orthorhombic copper metagermanate, 2D form, 2 layers | HSE03 (remark: not the ground state) | net moment 0.20 μB per atom
SrPO3F [P21/c], neutral O vacancy (site 2 of 3), 24-atom cell, from the pure elements | LDA (remark: doubtful: it includes the strain energy of another functional's geometry) | defect formation energy 4.81 eV
(001) Ge6Mo2W surface [No. 69], 14.0 Å film | LDA | theoretical band gap 0.00 eV
Ba4SeTe3 [No. 65], P(Se) center, 1 in 4 | r²SCAN (remark: doubtful) | largest spin moment on one atom 0.671 μB
Hf4MoPd [No. 123] | HSEsol | theoretical band gap 0.00 eV
AuAlS2 [P2/c], (110) surface, 6.3 Å film | r²SCAN | surface energy 0.41 J/m²
(10-10) Al2CIn surface [No. 194], 5.4 Å film | HISS (remark: doubtful: it includes the strain energy of another functional's geometry) | surface energy 0.98 J/m²
Pt8V [No. 139], Ge(Pt) center (next to 10 Pt and 2 V), 1 in 24 | LDA (remark: doubtful: it includes the strain energy of another functional's geometry) | substitution energy -0.23 eV